DFT results

Q: What does r2SCAN+rVV10 give for rhombohedral Y₈SiBi₃Te₄ (R3̄m)?
A: The reflectivity (450 nm) is 32 %, the reflectivity (550 nm) is 36 %, the reflectivity (633 nm) is 35 % and the reflectivity (650 nm) is 34 %.

Q: What does r2SCAN give for ErCoC2 (Amm2)?
A: The reflectivity (450 nm) is 39 %, the reflectivity (550 nm) is 34 %, the reflectivity (633 nm) is 38 % and the reflectivity (650 nm) is 39 %.

Task: estimate the r2SCAN result for orthorhombic ditantalum carbide (Pnnm).
Answer: reflectivity (450 nm) 47 %, reflectivity (550 nm) 48 %, reflectivity (633 nm) 50 % and reflectivity (650 nm) 50 %

Q: What does r2SCAN give for tetragonal Pt₆InSb (P4/mmm)?
A: The reflectivity (450 nm) is 60 %, the reflectivity (550 nm) is 64 %, the reflectivity (633 nm) is 60 % and the reflectivity (650 nm) is 60 %.

Task: estimate the r2SCAN result for NiAs-type RhBi (P6₃/mmc).
Answer: reflectivity (450 nm) 41 %, reflectivity (550 nm) 49 %, reflectivity (633 nm) 57 % and reflectivity (650 nm) 59 %

Q: What does r2SCAN give for LaNiRh2 (R-3m)?
A: The reflectivity (450 nm) is 56 %, the reflectivity (550 nm) is 60 %, the reflectivity (633 nm) is 65 % and the reflectivity (650 nm) is 66 %.

Task: estimate the r2SCAN result for YScZn2 (P4/mmm).
Answer: reflectivity (450 nm) 51 %, reflectivity (550 nm) 49 %, reflectivity (633 nm) 50 % and reflectivity (650 nm) 50 %

Q: What does r2SCAN give for tetragonal La₂RuAgN (P4/mmm)?
A: The reflectivity (450 nm) is 46 %, the reflectivity (550 nm) is 57 %, the reflectivity (633 nm) is 60 % and the reflectivity (650 nm) is 59 %.

Q: What does r2SCAN give for orthorhombic Rh₅Al₂As (Pbam)?
A: The reflectivity (450 nm) is 58 %, the reflectivity (550 nm) is 58 %, the reflectivity (633 nm) is 58 % and the reflectivity (650 nm) is 57 %.

Task: estimate the r2SCAN result for cubic Sc₂AgGa (Fm3̄m).
Answer: reflectivity (450 nm) 41 %, reflectivity (550 nm) 46 %, reflectivity (633 nm) 47 % and reflectivity (650 nm) 47 %

Q: What does r2SCAN give for tetragonal Ca₂Zn (I4/mcm)?
A: The reflectivity (450 nm) is 70 %, the reflectivity (550 nm) is 83 %, the reflectivity (633 nm) is 84 % and the reflectivity (650 nm) is 83 %.

Task: estimate the r2SCAN result for rhombohedral Co₃Sn₂Se₂ (R3̄m).
Answer: reflectivity (450 nm) 45 %, reflectivity (550 nm) 45 %, reflectivity (633 nm) 46 % and reflectivity (650 nm) 47 %

Q: What does r2SCAN give for orthorhombic CaCu₂In₃ (Cmcm)?
A: The reflectivity (450 nm) is 68 %, the reflectivity (550 nm) is 68 %, the reflectivity (633 nm) is 66 % and the reflectivity (650 nm) is 66 %.

Q: What does r2SCAN give for Sr2Rh3Sb (P63/mmc)?
A: The reflectivity (450 nm) is 47 %, the reflectivity (550 nm) is 56 %, the reflectivity (633 nm) is 51 % and the reflectivity (650 nm) is 52 %.

Q: What does r2SCAN give for ScTaRu2 (P4/mmm)?
A: The reflectivity (450 nm) is 54 %, the reflectivity (550 nm) is 55 %, the reflectivity (633 nm) is 54 % and the reflectivity (650 nm) is 53 %.

Q: What does r2SCAN give for MoAl3 (C2/m)?
A: The reflectivity (450 nm) is 52 %, the reflectivity (550 nm) is 51 %, the reflectivity (633 nm) is 50 % and the reflectivity (650 nm) is 50 %.